KRhSb in P4/nmm
functional: r2SCAN+rVV10
bulk modulus: 21 GPa

YScSi in I4/mmm
functional: r2SCAN meta-GGA
bulk modulus: 77 GPa

KNa3Nb2SbAsO12 in C2/m
functional: r2SCAN meta-GGA
bulk modulus: 129 GPa

K2Th2Se5 in Cmc2_1
functional: r2SCAN meta-GGA
bulk modulus: 27 GPa